Compound	Symmetry	Case	lab value	Method	Remark	Work function φ [eV]
PtSbSe(010) surface	Pmn21	20.7 Å film	-	PBEsol	-	4.38
Y4Zn3Al(10-10) surface	R-3m	7.2 Å film	-	HSE06	-	3.31
Pd2AgGa	P4/mmm	(110) surface, 4.1 Å film	-	PBEsol	-	4.50
CaY2As2	P4/mbm	(100) surface, 11.6 Å film	-	HSE06	doubtful: this k-mesh is coarse for a metal	3.58
TiPd3(100) surface	I4/mmm	9.7 Å film	-	r2SCAN	-	4.44
Pt3Cu4(11-20) surface	R3m	6.7 Å film	-	HISS	-	4.65
PtAg8(001) surface	I4/mmm	6.0 Å film	-	SOGGA	-	4.47
CrAu8Ag2(001) surface	P-1	15.1 Å film	-	PBEsol	not the ground state	4.94
AuAg4Sn	-	slab model of the (010) surface, about 9 Å thick (on the ordered crystal's own axes)	-	HSEsol	-	4.36
MgAg3In3	-	slab model of the (0001) surface, about 11 Å thick (on the ordered crystal's own axes), with Sn for the outermost In	-	r2SCAN	-	4.64
Ca2Cu3Ga(10-10) surface	P63/mmc	13.8 Å film	-	PBEsol	-	2.52
TaTcIrAl(110) surface	F-43m	13.1 Å film	-	HSE12s	-	4.64
ZnSn4(110) surface	Ccce	11.3 Å film	-	PBEsol	-	4.16
Au4Cu4Ge(001) surface	I4/mmm	7.5 Å film	-	r2SCAN	doubtful	4.86
AuBi	-	slab model of the (001) surface, about 12 Å thick	-	PBEsol	-	4.50
NbPd2(110) surface	I4/mmm	7.1 Å film	-	r2SCAN	-	4.62
MgTi4O8	F-43m	(001) surface, 4.2 Å film	-	LDA	-	3.73
L12 TiAl3	Pm-3m	(111) surface, 9.1 Å film	-	BLYP	-	3.95
Sr2MgZn(110) surface	P4/mmm	13.7 Å film	-	rMS-RPBEl	-	2.55
CoAuSn4	-	slab model of the (10-10) surface, about 8 Å thick ({211} on the underlying cubic axes), with In for the outermost Sn	-	HSE12s	doubtful: a label or description may not fit the structure that was computed	4.27
Ag3Te(0001) surface	P63/mmc	9.5 Å film	-	r2SCAN	-	4.22
Ni8Al	I4/mmm	(001) surface, 3.5 Å film	-	optPBE-vdW	-	5.09
Ca4Sb2N(100) surface	I4/mmm	7.1 Å film	-	r2SCAN	-	3.47
La2PdAs	Cmcm	(110) surface, 8.1 Å film	-	PBEsol	-	2.49
Sc5Ni4Zn(101) surface	P4/mmm	12.4 Å film	-	LDA	-	3.86
Ca5Ga(110) surface	P4/mmm	7.9 Å film	-	PBEsol	-	2.92
TaRh2(010) surface	Cmcm	11.9 Å film	-	PBEsol	-	4.74
PtTa2S4Se2	C2/m	nanosheet, 1 layer	-	rVV10	-	5.29
gold(0001) surface	R-3m	4.8 Å film	Au (Fm-3m): work function = 5.1 eV (photoelectric)	optPBE-vdW	doubtful	5.74
Pd8AuSn6(11-20) surface	R-3	7.8 Å film	-	HSE06	-	4.44
SnSi3C2Ge2(110) surface	Fmm2	7.4 Å film	-	r2SCAN	-	4.62
Mg6InBi5(010) surface	P-1	19.6 Å film	-	PBEsol	-	4.00